Computed values

| Crystal | Symmetry | Case | Functional | Result |
|---|---|---|---|---|
| Mn₂Y₂O₅ | Pbam, orthorhombic | - | r2SCAN+U | net spin moment 0.00 μB per atom |
| SnZnBaSe₄ | Ama2, orthorhombic | - | DFT-r2SCAN | net spin moment 0.00 μB per atom |
| Nb3CrMn2Ge3 | Amm2 | - | DFT (LDA) | formation energy -0.36 eV atom⁻¹ |
| Gd2Ru2O7 | Fd-3m | - | DFT-r2SCAN | formation energy -2.40 eV atom⁻¹ |
| VFe₃O₆ | Pna2₁, orthorhombic | - | DFT-r2SCAN | crystallographic density Dx 4.98 g cm⁻³; signed distance to the hull of all other phases (positive above) 30 meV atom⁻¹; E_coh per atom 5.48 eV atom⁻¹ |
| NbAgSrO₄ | Cmme, orthorhombic | - | DFT-r2SCAN | crystallographic density Dx 5.59 g cm⁻³; signed distance to the hull of all other phases (positive above) 96 meV atom⁻¹; E_coh per atom 5.66 eV atom⁻¹ |
| BeCu₂O₃ | P4̄m2, tetragonal | - | r2SCAN+U | maximum local magnetic moment 0.65 μ_B; net magnetization 0.00 T; lowest energy among non-FM spin configurations, referenced to FM -20 meV per magnetic atom |
| (101̄0) AlNi₄As₃ surface | P6̄m2, hexagonal | spin polarization neglected | DFT-r2SCAN | surface energy per unit area 1.15 J/m² |
| Sr3Al3N5 | P-1 | - | DFT-HSE06 | formation energy -1.13 eV atom⁻¹ |
| TaTiLaN₄ | P2₁/c, monoclinic | - | DFT-r2SCAN | net spin moment 0.00 μB per atom |
| (111) BiWNb₆ surface | Pm3̄, cubic | - | DFT-r2SCAN | workfunction 3.64 eV |
| (011̄3) Fe₈NbZr₂Sc surface | P3m1, trigonal | - | r2SCAN+rVV10 | surface energy per unit area 2.67 J/m² |
| Cr₃BC | Cmcm, orthorhombic | - | DFT-r2SCAN | net spin moment 0.00 μB per atom |
| Cr₃CoTe₆ | P3̄1m, trigonal | - | DFT-r2SCAN | crystallographic density Dx 6.62 g cm⁻³; signed distance to the hull of all other phases (positive above) 44 meV atom⁻¹; E_coh per atom 3.22 eV atom⁻¹; N(EF) 0.35 per eV per atom |
| W2Be2C3 | P63/mmc | - | DFT-r2SCAN | bulk modulus B0 326 GPa |
| RhSe2 | Fd-3m | - | r2SCAN+rVV10 | formation energy -0.39 eV atom⁻¹ |
| SnBa₂GeO₆ | R3̄m, rhombohedral | - | DFT-r2SCAN | crystallographic density Dx 6.70 g cm⁻³; signed distance to the hull of all other phases (positive above) 47 meV atom⁻¹; E_coh per atom 5.26 eV atom⁻¹ |
| Ti7Si3 | Fmmm | - | DFT-r2SCAN | formation energy -0.63 eV atom⁻¹ |
| Ti₅Li₂Se₈ | C2/m, monoclinic | - | DFT-r2SCAN | cell volume per atom 19.4 A^3/atom |
| Zn3In4Te9 | C2 | - | r2SCAN+rVV10 | computed electronic band gap 1.28 eV |
| Ru₂CoFeSc₂Sb₂ | P4̄m2, tetragonal | - | DFT-r2SCAN | formation energy -0.42 eV atom⁻¹ |
| GeSbSe4 | Cm | - | r2SCAN+rVV10 | cell volume per atom 28.3 A^3/atom |
| GaSc₃O₆ | Ia3̄, cubic | - | r2SCAN+U | crystallographic density Dx 4.38 g cm⁻³ |
| anti-bixbyite triberyllium diphosphide | - | - | DFT-r2SCAN | cell volume per atom 13.2 A^3/atom |